| Compound | Symmetry | Theory | Result |
|---|---|---|---|
| ZrP$_{2}$S$_{6}$ | Fdd2 | r2SCAN+rVV10 | mean atoms-in-molecules (AIM) basin volume for Zr 12.6 Å³; mean atoms-in-molecules (AIM) basin volume for P 10.8 Å³; mean atoms-in-molecules (AIM) basin volume for S 33.3 Å³ |
| Ti$_{2}$FeB$_{2}$ | Cmmm | r²SCAN | electric field gradient V$_{zz}$ at Ti -1.12 ×10²¹ V/m²; (V$_{xx}$ − V$_{yy}$)/V$_{zz}$ at the Ti site 0.33; magnitude of the Ti quadrupole coupling constant 6.70 MHz; highest ν$_{NQR}$(Ti) 1.42 MHz; electric field gradient V$_{zz}$ at Fe -3.20 ×10²¹ V/m²; (V$_{xx}$ − V$_{yy}$)/V$_{zz}$ at the Fe site 0.55 |